DFT results

Task: estimate the r²SCAN result for cubic Sr2SnBiO6 in Fm-3m, no. 225.
Answer: average DOS within approximately ±0.4 eV of the Fermi level 0.105 states/eV per atom

Task: estimate the PBEsol result for a neutral carbon self-interstitial (C_i) in tetragonal CeCr2CSi2 in P4/mmm, no. 123 (24-atom simulation cell).
Answer: maximum host-atom displacement 0.153 Å

Task: estimate the HSE06 result for palladium-site zinc (ZnPd) in hexagonal Pd3Au3Ga2 in P-62m, no. 189 (1 out of 9) (remark: doubtful).
Answer: substitution energy E_sub 0.8 eV

Q: What does PBEsol give for the rhombohedral GaBiTe2 (10-10) surface in R-3m, no. 166 (film thickness 7.6 Å)?
A: The ionization energy is 4.6 eV.

Q: What does M05-2X give for monoclinic Cu4Zn2TiGeS8 in Pm, no. 6?
A: The calculated band gap Eg is 5.1 eV.

Task: estimate the r²SCAN result for Rh substituting for Au in TiAu2 in I4/mmm (1 in 18).
Answer: average DOS within approximately ±0.4 eV of the Fermi level 0.503 states/eV per atom, degree of spin polarisation around EF 23.43 %, total spin moment per cell 2.562 Bohr magnetons and largest on-site spin moment 0.517 Bohr magnetons

Task: estimate the HISS result for indium-site silver (AgIn) in monoclinic InNbO4 (1 out of 4).
Answer: calculated maximum gap around the Fermi energy 2.630 eV, calculated HOMO-LUMO gap 2.294 eV, total spin moment per cell 2 Bohr magnetons and largest on-site spin moment 0.941 Bohr magnetons

Q: What does MACE-MPA-0 (machine-learned potential) give for trigonal InFe2Co9N3 in P-3m1, no. 164?
A: The transverse acoustic velocity vT in polycrystalline form is 3.267 km s⁻¹ and the elastic Debye temperature θD is 494.5 K.